When an O atom (neighbours Ga at 1.82 Å (which has 4 O), Ga at 1.83 Å (4 O), Zn at 1.93 Å (4 O)) in amorphous gallium-zinc oxide (1:1 Ga:Zn) (melt-quench model no. 5, without defects) is calculated with r2SCAN ΔSCF (remark: not checked against measurements; a learned potential made the glass), the ΔBE(O 1s) relative to the O mean in the defect-free film is 0.26 eV.